Task: estimate the r2SCAN+rVV10 result for CuAl(11-2) [C2/m] deposited on As2Se3(010) [P2_1/c].
Answer: shortest interfacial contact distance 2.36 Å and interface dipole -0.505 eV

Q: What does r2SCAN+rVV10 give for Pnma Pd3B(110) on Ccce AuSn4(010)?
A: The W_sep is 2.21 J/m^2, the shortest interfacial contact distance is 2.31 Å and the Φ(film) − Φ(substrate) is 0.662 eV.

Q: What does r2SCAN+rVV10 with HSE06 band edges give for the Mg2V2O7(001) [P-1]/CuGaS2(110) [I-42d] heterointerface?
A: The valence band lineup (film measured from the substrate) is -2.99 eV and the conduction band lineup (film measured from the substrate) is -0.951 eV.

Q: What does r2SCAN+rVV10 give for I4/mmm Pt2Si(112) on F-43m SiGe(110)?
A: The shortest interfacial contact distance is 2.33 Å and the interface dipole is 0.672 eV.

Q: What does r2SCAN+rVV10 give for Pnma NdBO3(011) on P63/mmc MoSe2(0001)?
A: The W_sep is 0.449 J/m^2, the shortest interfacial contact distance is 3.19 Å and the interface dipole is -0.224 eV.

Task: estimate the r2SCAN+rVV10 result for monolayer ZrS3 on a Pd(111) electrode (remark: the sheet didn't stay whole).
Answer: W_ad (unrelaxed) 2.19 J/m^2, equilibrium interlayer distance d_eq 2.10 Å, work function Φ of the contact 5.33 eV and E_vac(with sheet) − E_vac(without sheet) -0.133 eV

Task: estimate the r2SCAN+rVV10 result for Cmc21 Bi2GeO5(100) on Pm-3m TlCl(110), fit 3.
Answer: W_sep 0.478 J/m^2, shortest interfacial contact distance 2.56 Å and interface dipole 0.897 eV

Q: What does r2SCAN+rVV10 give for Al(110) [Fm-3m] deposited on Nb2Se9(010) [P-1], lattice match 3 (remark: this method failed a lab check: work of separation)?
A: The W_sep is 1.06 J/m^2.